First-principles data

TASK gives GeP (R3m) a TASK-calculated energy separation between the lowest direct gap and the fundamental gap of 1.36 eV.
DFT (PBEsol) predicts that NbTaO₃F₃ (R3m) has a shear modulus of elasticity of 66 GPa and a Young's modulus of elasticity of 173 GPa.
DFT (r2SCAN) predicts that Hf₃ScN₄ (R3̄m) has a magnetic moment of 0.00 μB per atom.
r²SCAN+U, with HSE06's ε∞ predicts that Na5Mn2AlF12 (P21/c) has a highest optical phonon frequency for q → 0 including the nonanalytic term of 665 cm^-1 and a polar coupling factor 1/ε(∞) − 1/ε(0) of 0.404.
HSE06+D3 gives AuCdCuSiTe₄ (I4̄) a calculated bandgap energy of 1.08 eV.
r²SCAN+rVV10 predicts that the (511) facet of In₃AsSe₃ (Cm) has a γ_surf of 0.59 J/m².
DFT (r2SCAN) gives InMg₃B₂ (P3m1) a shear modulus of elasticity of 40 GPa and a Young's modulus of elasticity of 102 GPa.
r²SCAN+U predicts that Cu₄AgNa₃O₈ (C2/m) has a formation energy per atom of -0.97 eV/atom.
DFT (r2SCAN) gives AgKCs₂ (P2₁/m) a formation energy per atom of 0.03 eV/atom.
hybrid DFT (HSE06) predicts that CaCuTiNbO6 (R3) has a calculated direct band gap of 2.47 eV, a calculated band gap including spin-orbit coupling of 2.34 eV, a ρ_calc of 4.99 g/cc and a signed distance to the hull of all other phases (positive above) of 116 meV per atom.
DFT (r2SCAN) predicts that ZnSrO₂ (I4̄m2) has a shear modulus of elasticity of 49 GPa and a Young's modulus of elasticity of 129 GPa.
DFT (r2SCAN) predicts that Pt₃LiO₆ (Cmmm) (remark: the magnetic order is undecided) has a magnetic moment of 0.06 μB per atom.